First-principles data

Compound & Space group & Method & Result & experiment \\
\hline
Ag₃Cs₃Sb₂ & R3̄m, #166 & r2SCAN+rVV10 shifted to the HSE06 gap & static index of refraction (electronic only) 2.70; optical permittivity ε_opt 7.31; optical constant n at 589 nm 3.44; long-wavelength birefringence 0.071; Δn at 589 nm 0.179; threshold energy for direct absorption of 1 per micrometer 2.00 eV & - \\
Cr4O2SeS & Pm & r2SCAN shifted to the HSE06 gap & static index of refraction (electronic only) 2.97; optical permittivity ε_opt 8.83; optical constant n at 589 nm 3.84; long-wavelength birefringence 0.199; Δn at 589 nm 1.011; threshold energy for direct absorption of 1 per micrometer 2.10 eV & - \\
MnP₅O₁₅ & P2₁/m, #11 & r2SCAN+U+rVV10 shifted to the HSE06 gap & static index of refraction (electronic only) 1.73; optical permittivity ε_opt 3.00; optical constant n at 589 nm 1.82; long-wavelength birefringence 0.136; Δn at 589 nm 0.153; threshold energy for direct absorption of 1 per micrometer 2.21 eV & - \\
GaTeCl & Pnnm, #58 & r2SCAN+rVV10 shifted to the HSE06 gap & static index of refraction (electronic only) 2.43; optical permittivity ε_opt 5.88; optical constant n at 589 nm 2.60; long-wavelength birefringence 0.264; Δn at 589 nm 0.381; reciprocal dispersive power 10 & - \\
MnLa₂N₃ & Immm, #71 & r2SCAN shifted to the HSE06 gap & static index of refraction (electronic only) 3.41; optical permittivity ε_opt 11.6; optical constant n at 589 nm 2.93; long-wavelength birefringence 0.953; Δn at 589 nm 0.611; threshold energy for direct absorption of 1 per micrometer 0.96 eV & - \\
NaBaP₃O₉·3H₂O & P1̄, #2 & r2SCAN shifted to the HSE06 gap & static index of refraction (electronic only) 1.53; optical permittivity ε_opt 2.33; optical constant n at 589 nm 1.54; long-wavelength birefringence 0.032; Δn at 589 nm 0.032; reciprocal dispersive power 81 & - \\
Tl₅AtCl₄ & C2/m, #12 & r2SCAN+rVV10 shifted to the HSE06 gap & static index of refraction (electronic only) 2.26; optical permittivity ε_opt 5.11; optical constant n at 589 nm 2.41; long-wavelength birefringence 0.009; Δn at 589 nm 0.013; reciprocal dispersive power 9.5 & - \\
Pb₃O₃H₂I₂ & C2/m, #12 & r2SCAN shifted to the HSE06 gap & static index of refraction (electronic only) 2.19; optical permittivity ε_opt 4.80; optical constant n at 589 nm 2.31; long-wavelength birefringence 0.242; Δn at 589 nm 0.312; reciprocal dispersive power 13 & - \\
Zr3O3N2 & Cmc21 & r2SCAN shifted to the HSE06 gap & static index of refraction (electronic only) 2.26; optical permittivity ε_opt 5.10; optical constant n at 589 nm 2.34; long-wavelength birefringence 0.136; Δn at 589 nm 0.151; reciprocal dispersive power 22 & - \\
TaUKO₆ & Imma, #74 & r2SCAN shifted to the HSE06 gap with spin–orbit coupling & static index of refraction (electronic only) 1.95; optical permittivity ε_opt 3.81; optical constant n at 589 nm 2.01; long-wavelength birefringence 0.024; Δn at 589 nm 0.027; reciprocal dispersive power 21 & - \\
LiKCs₂Te₂ & Ibam, #72 & r2SCAN+rVV10 shifted to the HSE06 gap & static index of refraction (electronic only) 2.05; optical permittivity ε_opt 4.21; optical constant n at 589 nm 2.18; long-wavelength birefringence 0.010; Δn at 589 nm 0.016; reciprocal dispersive power 10 & - \\
C₃H₁₀CdCl₂O₂S & Pna2₁, #33 & r2SCAN+rVV10 shifted to the HSE06 gap & static index of refraction (electronic only) 1.65; optical permittivity ε_opt 2.73; optical constant n at 589 nm 1.67; long-wavelength birefringence 0.006; Δn at 589 nm 0.006; reciprocal dispersive power 48 & - \\
Al₂Rb₂Sb₂O₇ & P3̄m1, #164 & r2SCAN shifted to the HSE06 gap & static index of refraction (electronic only) 1.76; optical permittivity ε_opt 3.08; optical constant n at 589 nm 1.80; long-wavelength birefringence 0.059; Δn at 589 nm 0.072; reciprocal dispersive power 27 & - \\
CoRbC₄O₄ & C2/c, #15 & r2SCAN shifted to the HSE06 gap & static index of refraction (electronic only) 1.74; optical permittivity ε_opt 3.02; optical constant n at 589 nm 1.79; long-wavelength birefringence 0.062; Δn at 589 nm 0.071; reciprocal dispersive power 19 & - \\
Tb(CH3ON)2(HCO2)3 & C2 & r2SCAN shifted to the HSE06 gap & static index of refraction (electronic only) 1.60; optical permittivity ε_opt 2.57; optical constant n at 589 nm 1.62; long-wavelength birefringence 0.040; Δn at 589 nm 0.042; reciprocal dispersive power 51 & - \\
KGeCO₇P & P2₁, #4 & r2SCAN shifted to the HSE06 gap & static index of refraction (electronic only) 1.59; optical permittivity ε_opt 2.54; optical constant n at 589 nm 1.60; long-wavelength birefringence 0.103; Δn at 589 nm 0.107; reciprocal dispersive power 73 & - \\
Y₃SbS₆ & Cmc2₁, #36 & r2SCAN shifted to the HSE06 gap & static index of refraction (electronic only) 2.76; optical permittivity ε_opt 7.62; optical constant n at 589 nm 3.51; long-wavelength birefringence 0.293; Δn at 589 nm 1.218; threshold energy for direct absorption of 1 per micrometer 1.99 eV & - \\
ScBi₂NaO₆ & R3, #146 & r2SCAN shifted to the HSE06 gap & static index of refraction (electronic only) 2.33; optical permittivity ε_opt 5.42; optical constant n at 589 nm 2.60; long-wavelength birefringence 0.034; Δn at 589 nm 0.096; threshold energy for direct absorption of 1 per micrometer 1.79 eV & - \\
Bi₂InK₃ & Ibam, #72 & r2SCAN+rVV10 shifted to the HSE06 gap & static index of refraction (electronic only) 3.11; optical permittivity ε_opt 9.69; optical constant n at 589 nm 3.44; long-wavelength birefringence 0.196; Δn at 589 nm 1.030; threshold energy for direct absorption of 1 per micrometer 0.80 eV & - \\
TcAc₂O₆ & P2₁/c, #14 & r2SCAN shifted to the HSE06 gap & static index of refraction (electronic only) 2.43; optical permittivity ε_opt 5.91; optical constant n at 589 nm 1.74; long-wavelength birefringence 0.253; Δn at 589 nm 0.570; threshold energy for direct absorption of 1 per micrometer 1.39 eV & - \\
K₅HF₄ & R3̄m, #166 & r2SCAN shifted to the HSE06 gap & static index of refraction (electronic only) 1.44; optical permittivity ε_opt 2.07; optical constant n at 589 nm 1.45; long-wavelength birefringence 0.001; Δn at 589 nm 0.001; reciprocal dispersive power 50 & - \\
C₆H₄Cu₂N₂S₂ & Ama2, #40 & r2SCAN+rVV10 shifted to the HSE06 gap & static index of refraction (electronic only) 2.11; optical permittivity ε_opt 4.46; optical constant n at 589 nm 2.24; long-wavelength birefringence 0.563; Δn at 589 nm 0.694; threshold energy for direct absorption of 1 per micrometer 2.62 eV & - \\
beta-AlNaO₂ & - & r2SCAN shifted to the HSE06 gap & static index of refraction (electronic only) 1.55; optical permittivity ε_opt 2.41; optical constant n at 589 nm 1.56; long-wavelength birefringence 0.008; Δn at 589 nm 0.009; reciprocal dispersive power 58 & refractive index 1.566 (at 589 nm) \\
NiAgK₂Cl₆ & I4/m, #87 & r2SCAN+U shifted to the HSE06 gap & static index of refraction (electronic only) 2.41; optical permittivity ε_opt 5.79; optical constant n at 589 nm 2.05; long-wavelength birefringence 0.519; Δn at 589 nm 1.061; threshold energy for direct absorption of 1 per micrometer 1.04 eV & - \\
HgNp2I6 & P-31m & r2SCAN+rVV10 shifted to the HSE06 gap & static index of refraction (electronic only) 2.06; optical permittivity ε_opt 4.25; optical constant n at 589 nm 2.17; long-wavelength birefringence 0.052; Δn at 589 nm 0.077; threshold energy for direct absorption of 1 per micrometer 2.70 eV & - \\
Ag₂Rb₃HAs₄O₁₄ & P1̄, #2 & r2SCAN shifted to the HSE06 gap & static index of refraction (electronic only) 1.87; optical permittivity ε_opt 3.49; optical constant n at 589 nm 2.29; long-wavelength birefringence 0.519; Δn at 589 nm 1.429; threshold energy for direct absorption of 1 per micrometer 2.36 eV & - \\
NaSbBr₂F₄ & P4₂/m, #84 & r2SCAN shifted to the HSE06 gap & static index of refraction (electronic only) 1.61; optical permittivity ε_opt 2.59; optical constant n at 589 nm 1.64; long-wavelength birefringence 0.122; Δn at 589 nm 0.136; reciprocal dispersive power 32 & - \\
RuKCs₂O₄ & I4̄, #82 & r2SCAN shifted to the HSE06 gap & static index of refraction (electronic only) 1.87; optical permittivity ε_opt 3.51; optical constant n at 589 nm 1.99; long-wavelength birefringence 0.117; Δn at 589 nm 0.173; threshold energy for direct absorption of 1 per micrometer 2.44 eV & - \\
Ba₃P₂O & Pbam, #55 & r2SCAN+rVV10 shifted to the HSE06 gap & static index of refraction (electronic only) 2.75; optical permittivity ε_opt 7.56; optical constant n at 589 nm 3.06; long-wavelength birefringence 0.032; Δn at 589 nm 0.188; threshold energy for direct absorption of 1 per micrometer 1.63 eV & - \\
Hg₃Se₂Cl₂ & I2₁3, #199 & r2SCAN+rVV10 shifted to the HSE06 gap & static index of refraction (electronic only) 2.40; optical permittivity ε_opt 5.74; optical constant n at 589 nm 2.54; reciprocal dispersive power 12; threshold energy for direct absorption of 1 per micrometer 3.24 eV; calculated E_onset − Eg 0.35 eV & - \\
ZnBi₂Cs₂S₅ & Pnma, #62 & r2SCAN shifted to the HSE06 gap with spin–orbit coupling & static index of refraction (electronic only) 2.66; optical permittivity ε_opt 7.09; optical constant n at 589 nm 3.06; long-wavelength birefringence 0.276; Δn at 589 nm 0.463; threshold energy for direct absorption of 1 per micrometer 1.85 eV & - \\
ordered Hg₀.₂Cd₀.₈Te & R3m, #160 & r2SCAN+rVV10 shifted to the HSE06 gap & static index of refraction (electronic only) 2.84; optical permittivity ε_opt 8.08; optical constant n at 589 nm 3.07; long-wavelength birefringence 0.040; Δn at 589 nm 0.102; threshold energy for direct absorption of 1 per micrometer 1.08 eV & - \\